formula  symmetry  system  theory  remark  result  experiment
InB3Al2N6  P3m1  -  LDA  -  computed electronic band gap 0.73 eV  -
Nb5C2N3  R-3m  +2.4% biaxial strain in the (0001) plane  PBEsol  -  a 3.187 Å; length of lattice vector c 37.49 Å; theoretical density 8.015 g/cm^3; nearest-neighbor distance averaged over all atoms 2.208 Å; shortest C nearest-neighbour distance 2.199 Å; distance from carbon to the furthest atom in its first coordination sphere 2.200 Å  -
ordered Mg0.5Cd0.5Te  P3m1  +0.75% biaxial strain in the (0001) plane  PBEsol  -  frequency of the lowest Γ-point optical mode (negative values denote imaginary frequencies) 31.37 cm^-1  -
ordered Sc0.75In0.25N  P2_1/m  +1.5% uniaxial strain along [100]  WC  -  computed electronic band gap 0.84 eV  -
Sc2O2Se  I4/mmm  -  MACE-MPA-0 (machine-learned potential)  -  bulk modulus B 85 GPa  -
ordered WS1.5Se0.5  -  2D form, +1% uniaxial strain along a shortest lattice vector  GFN1-xTB (tight binding)  -  E_strain 1.016 meV/atom; σ2D (uniaxial, tensile positive) 1.065 N/m  -
WMoSe2Te2  P-6m2  +1.5% biaxial strain in the (0001) plane  B3PW91  doubtful: the step to a band edge, which was taken from another method's bands, may not hold here  computed minimum direct band gap 0.978 eV  -
Pb2CoGe2O7  P-42_1m  -  PBE+U  -  atomic volume 15.9 A^3/atom  -
TaNbS2Se2  -  2D form, +2% uniaxial strain along a shortest lattice vector  PBEsol  -  electron work function 5.02 eV  -
MgV2Nb2O9  Cmc21  -  PBE+U  -  atomic volume 11.3 A^3/atom  -
zinc blende AlSb  -  -0.8% biaxial strain in the (001) plane  PBEsol  -  computed electronic band gap 1.07 eV  unstrained AlSb (F-43m): band gap 1.6 eV (300 K)
Zn3S2Se  P3m1  -3% biaxial strain in the (0001) plane  PBEsol  -  strain along the (0001) plane normal 2.001 %  -
ordered Cd0.5Hg0.5Te  P3m1  -  LDA  -  a 4.547 Å; length of lattice vector c 7.459 Å; theoretical density 7.063 g/cm^3; nearest-neighbor distance averaged over all atoms 2.787 Å; shortest Hg nearest-neighbour distance 2.791 Å; distance from mercury to the furthest atom in its first coordination sphere 2.798 Å  -
Pb2ZrRuO6  Amm2  -  SevenNet-l3i5 (machine-learned potential)  -  frequency of the lowest Γ-point optical mode (negative values denote imaginary frequencies) -44.51 cm^-1  -
ordered Ta0.5Nb0.5Sb  Imm2  -  PBE  without LO-TO splitting  highest-frequency Γ mode without LO–TO splitting 223 cm^-1  -
BaPd2P2  P4/mmm  -  LAK  -  atomic volume 22.2 A^3/atom  -
Fe3Co8Pd  P2/m  +2% biaxial strain in the (010) plane  EAM (force field)  -  atomic volume 11.7 A^3/atom  -
SnPbSi6  P-42m  -  PBE  -  frequency of the lowest Γ-point optical mode (negative values denote imaginary frequencies) 58.62 cm^-1  -
WTiO4  Pmn2_1  +1.2% shear strain between [010] and [001]  PBE  doubtful: the average over energy may be far from the value at the Fermi level itself, and can even change the other way  density of states within about 0.4 eV of the Fermi energy 0.422 states/eV per atom  -
CaCdAsI  Pmm2  -  TASK  doubtful  hole effective mass (harmonic mean over directions) 1.960 m0  -
Sc2H3P3O9  P6_3/m  -  r2SCAN+D3(BJ)-ATM  -  computed minimum direct band gap 5.298 eV  -
VTi3Si4  Pmmm  -0.5% biaxial strain in the (001) plane  PBEsol  -  density of states within about 0.2 eV of the Fermi energy 0.618 states/eV per atom; E_strain 0.400 meV/atom; mean in-plane stress σ∥ (positive = tensile) -1.016 GPa  -
Ba2BiTaO6  P4/mmm  at 12 GPa  RPBE  -  density of states within about 0.2 eV of the Fermi energy 0.111 states/eV per atom  -
MnNiP  P-62m  -  r²SCAN  -  density of states within about 0.2 eV of the Fermi energy 0.608 states/eV per atom; spin polarisation near the Fermi level -11.32 %; maximum local spin moment 2.981 Bohr magnetons  -